Y3Co2In in P4/mmm by r2SCAN => mean Bader effective charge QB of Y 1.44 e, mean Bader effective charge QB of Co -1.54 e, mean Bader effective charge QB of In -1.23 e
RbNaHfF6 in P-31c by r2SCAN => mean Bader effective charge QB of Rb 0.94 e, mean Bader effective charge QB of Na 0.91 e, mean Bader effective charge QB of Hf 2.89 e, mean Bader effective charge QB of F -0.79 e
AgCuNiF6 in P-1 by r2SCAN+U => mean Bader effective charge QB of Ag 1.30 e, mean Bader effective charge QB of Cu 1.45 e, mean Bader effective charge QB of Ni 1.51 e, mean Bader effective charge QB of F -0.71 e
MgZrCuAu in F-43m by r2SCAN => mean Bader effective charge QB of Mg 1.58 e, mean Bader effective charge QB of Zr 1.58 e, mean Bader effective charge QB of Cu -1.01 e, mean Bader effective charge QB of Au -2.15 e